Calculated properties

Crystal	Space group	Case	Functional	Result
NiCu₃	I4/mmm, no. 139	-	LDA	density of states within about 0.2 eV of the Fermi energy 0.458 states/eV per atom; Fermi velocity averaged over the Fermi surface 5.514 10⁵ m/s
Ba2Fe2Rh2SbAs3	C2	-	MS-B86bl	density of states within about 0.2 eV of the Fermi energy 0.492 states/eV per atom
Cu₂PS₄	I-42m, no. 121	(001) in-plane biaxial strain of +2.4%	LDA	density of states within about 0.2 eV of the Fermi energy 0.840 states/eV per atom
NaMgAu₂In₂	P-3m1, no. 164	-	r2SCAN	density of states within about 0.2 eV of the Fermi energy 0.276 states/eV per atom